| compound | space group | case | theory | result |
|---|---|---|---|---|
| P2 Ru2 Th1 | Pnma | - | DFT-r2SCAN | formation energy -1.05 eV per atom |
| Ba3 O24 Ru8 | P2/m | - | r2SCAN, with faces that a learned potential relaxed and DFT didn't | formation energy of a 5 nm particle, from slabs that a learned potential relaxed and DFT didn't -1.386 eV per atom |
| Ca1 Li4 Mg4 | I4/mmm | - | DFT-r2SCAN | states at Fermi level 0.436 per eV per atom |
| Cl6 K4 Mg1 | R-3c | - | r2SCAN+rVV10 | net magnetic moment 0.00 μB per atom |
| Ge2 Mn1 Zr2 | P4/mbm | - | a learned potential, on a structure that the potential relaxed and DFT didn't | volume by a learned potential, on a structure that it relaxed and DFT didn't 17.65 Å³ per atom; formation energy by a learned potential, on a structure that it relaxed and DFT didn't -0.677 eV per atom; energy above rivals by a learned potential, on a structure that it relaxed and DFT didn't 60 meV per atom |
| Mo1 Nb3 S8 Tm1 | P6_3/mmc | - | DFT-r2SCAN | formation energy -1.46 eV per atom |
| Mo1 S3 Ta1 | P6_322 | - | DFT-r2SCAN | net magnetic moment 0.00 μB per atom |
| Mg3In28CrN32 | P3m1 | - | r2SCAN, of the electrons alone, at long wavelengths | refractive index 2.901; birefringence 0.030 |
| Ba2ScSbO6 | Fm-3m | - | DFT-r2SCAN | energy above competing phases -126 meV/atom |
| C1 Se1 Ta2 | P-3m1 | - | DFT-r2SCAN | density 11.56 g/cm³; energy above competing phases 27 meV/atom; cohesive energy 7.31 eV/atom; states at Fermi level 0.19 per eV per atom |
| Co1 Cr1 Mg1 O4 | P4_122 | - | DFT-HSE06 | computed least direct gap 3.88 eV |
| Sc6Nb3C8 | P-1 | - | DFT-r2SCAN | largest atomic moment 0.04 μB; magnetisation 0.05 T; size of the spin polarisation at Fermi level 12 % |
| TlO(OH) | R3m | - | DFT-HSE06 | computed least direct gap 1.76 eV |
| Ga5 Ir1 O15 Si3 | P-1 | - | HSE06 with spin-orbit coupling where it matters, at 300 K | density-of-states mass of the electrons in HSE06 0.40 mₑ |
| Hf2 N2 Pb2 Sc1 | P-3m1 | - | DFT-r2SCAN | computed band gap 0.00 eV |
| Cu4 In3 Ni1 Te8 | P-4 | - | DFT-r2SCAN | shear modulus 19 GPa; Young's modulus 52 GPa |
| CaLuYO4 | Pnma | - | DFT-r2SCAN | bulk modulus 111 GPa |
| Be4 O5 Sr1 | C2 | - | DFT-r2SCAN | formation energy -2.96 eV per atom |
| Mo1 N24 Ta3 W12 | Cm | - | DFT-r2SCAN | surface energy of the lowest termination of the easiest face at the N-rich limit 2.44 J/m²; work function of the lowest termination of the easiest face at the N-rich limit 4.75 eV |
| Np2 Te3 | Pnma | - | r2SCAN+rVV10 | density 8.95 g/cm³; energy above competing phases -81 meV/atom; cohesive energy 4.86 eV/atom; states at Fermi level 0.00 per eV per atom |
| Ni9 Pt7 | R-3m | - | DFT-r2SCAN | density 15.04 g/cm³; energy above competing phases 39 meV/atom; cohesive energy 5.18 eV/atom; states at Fermi level 0.75 per eV per atom |
| LaY2Ag3F12 | P-6 | (0001) surface | DFT-r2SCAN | surface energy 0.61 J/m² |
| As1 Cs8 Ge1 O35 Ta1 Ti11 Zr3 | P1 | - | DFT-r2SCAN | net magnetic moment 0.00 μB per atom |
| Si1 Te2 | I-43m | - | DFT-r2SCAN | formation energy -0.07 eV per atom |